Simulation summary

crystal  system  functional  remark  result
orthorhombic (Pca2_1) Hf0.5Zr0.5O2(001) ferroelectric capacitor with O-terminated RuO2(100) electrodes at zero bias  8 cation planes thick, ordered alloy, rutile RuO2 strained to fit the film, abrupt single-domain model, polarization counted from cubic fluorite, with 1/2 O removed and 1/2 F added for each outermost cation at its top interface, polarized away from the top interface, at the interface that the polarization points toward  r2SCAN+rVV10  not checked against measurements; the film reconstructed here  areal density of contacts from the film's O to the electrode's Ru 7.6 per nm²; shortest length of contacts from the film's O to the electrode's Ru 1.86 Å; mean length of contacts from the film's O to the electrode's Ru 2.01 Å; areal density of contacts from the film's Zr to the electrode's O 6.3 per nm²; shortest length of contacts from the film's Zr to the electrode's O 2.03 Å; mean length of contacts from the film's Zr to the electrode's O 2.18 Å
ferroelectric Pca2_1 ZrO2(111) film sandwiched between Ru(0001) electrodes under short-circuit conditions  6 cation planes thick, hcp Ru strained to fit the film, abrupt single-domain model, polarization counted from cubic fluorite, with 1/2 F added for each outermost cation at its top interface, polarized away from the top interface, at the interface that the polarization points toward  r2SCAN+rVV10  not checked against measurements  areal density of contacts from the film's O to the electrode's Ru 6.6 per nm²; shortest length of contacts from the film's O to the electrode's Ru 2.03 Å; mean length of contacts from the film's O to the electrode's Ru 2.08 Å; areal density of contacts from the film's Zr to the electrode's Ru 30.6 per nm²; shortest length of contacts from the film's Zr to the electrode's Ru 2.96 Å; mean length of contacts from the film's Zr to the electrode's Ru 3.36 Å
monoclinic P21/c ZrO2 (001) sandwiched between O-terminated RuO2(100) electrodes under short-circuit conditions  8 cation planes thick, clamped to the polar phase's lattice, twofold axis a along the polar phase's long axis, rutile RuO2 strained to fit the film, abrupt single-domain model, at the narrower of its two interfaces  r2SCAN+rVV10  not checked against measurements; an electrode reconstructed; the film reconstructed here  areal density of contacts from the film's O to the electrode's Ru 7.5 per nm²; shortest length of contacts from the film's O to the electrode's Ru 1.88 Å; mean length of contacts from the film's O to the electrode's Ru 2.04 Å; areal density of contacts from the film's Zr to the electrode's O 10.0 per nm²; shortest length of contacts from the film's Zr to the electrode's O 2.09 Å; mean length of contacts from the film's Zr to the electrode's O 2.24 Å
ferroelectric Pca2_1 Hf0.5Zr0.5O2(111) film sandwiched between Ru(0001) electrodes under short-circuit conditions  6 cation planes thick, ordered alloy, hcp Ru strained to fit the film, abrupt single-domain model, polarization counted from cubic fluorite, with Sn in place of all the outermost cations at its top interface, polarized away from the top interface, at the interface that the polarization points toward  r2SCAN+rVV10  not checked against measurements; the film became distorted at an interface  areal density of contacts from the film's O to the electrode's Ru 6.6 per nm²; shortest length of contacts from the film's O to the electrode's Ru 2.04 Å; mean length of contacts from the film's O to the electrode's Ru 2.08 Å; areal density of contacts from the film's Zr to the electrode's Ru 17.7 per nm²; shortest length of contacts from the film's Zr to the electrode's Ru 2.99 Å; mean length of contacts from the film's Zr to the electrode's Ru 3.43 Å